Computed values

Within DFT-r2SCAN, Sc4Ga3Ge (space group Pmm2) is found to have a lattice constant a of 3.824 Å, a lattice constant b of 4.066 Å, a lattice constant c of 10.15 Å, a density of 4.856 g/cm³ and a mean distance to the nearest neighbour of 2.690 Å.

ordered Zn0.5Hg0.5GeP1.5As0.5 (space group P1, #1) was studied in DFT-r2SCAN, where its lattice constant a equals 5.625 Å, its lattice constant b equals 5.650 Å, its lattice constant c equals 6.755 Å, its density equals 5.524 g/cm³ and its mean distance to the nearest neighbour equals 2.375 Å.